Computed values

At the GFN1-xTB (tight binding) level, NiAs-type AlP (space group P6$_3$/mmc, no. 194) shows an elastic Debye temperature of 368.6 K. Measurements on AlP (F-43m) find a Debye temperature of 687 K (300 K). According to vdW-DF-C09, rhombohedral PbCdSSe (space group R3m, no. 160) has an elastic Debye temperature of 210.2 K. According to PET-MAD-S 1.6 (machine-learned potential), monoclinic In$_4$GaAlAs$_6$ (indium gallium aluminum arsenide) (space group Cm, no. 8) has an elastic Debye temperature of 265.0 K. At the DFT-PBE level, orthorhombic PtAs$_2$ (platinum arsenide) (space group Pnnm, no. 58) shows an elastic Debye temperature of 326.2 K. In the lab, PtAs2 (Pa-3) shows a Debye temperature of 325 K (approximate).